{"compound": "KBiS2", "system": "(11-20) film, about 10 Å thick, with Rb for the outermost K", "method": "WC", "ionization energy [eV]": 4.0}
{"compound": "Cd3WN4", "space_group": "Pmn21", "method": "PET-OMat-S (machine-learned potential)", "elastic Debye temperature [K]": 294.0}
{"compound": "w-BN", "space_group": "P63mc", "system": "(11-20)-oriented surface, 11.5 Å thick film", "method": "PBEsol", "ionization energy [eV]": 6.7}
{"compound": "ordered Ga0.8Al0.2P0.2As0.8", "space_group": "Cm", "system": "(0 1 0)-oriented surface, 4.0 Å thick film", "method": "HSE06@PBE", "electron affinity [eV]": 3.4}
{"compound": "Ga2CS", "space_group": "R3m", "system": "neutral gallium self-interstitial, relative to the pure elements, supercell of 28 atoms", "method": "PBE+D3(BJ)", "remark": "doubtful: it includes the strain energy of another functional's geometry", "defect formation energy [eV]": 4.2}
{"compound": "AlN", "system": "atomically thin sheet", "method": "r²SCAN", "electron affinity [eV]": 2.1}
{"compound": "Tl3AsSeS2", "space_group": "Cm", "method": "PET-OMAD-S (machine-learned potential)", "shear modulus (Hill average) [GPa]": 9.65, "Young's modulus (Hill average) [GPa]": 25.65, "highest zone-centre vibration of the computed cell [cm⁻¹]": 342.2, "Poisson's ratio (Hill average)": 0.329, "longitudinal speed of sound in a polycrystal [km/s]": 2.253, "transverse speed of sound in a polycrystal [km/s]": 1.138}
{"compound": "W3Ge2Si4", "space_group": "Fmm2", "system": "(1 0 0)-oriented surface, 9.2 Å thick film", "method": "optB86b-vdW", "work function [eV]": 4.6}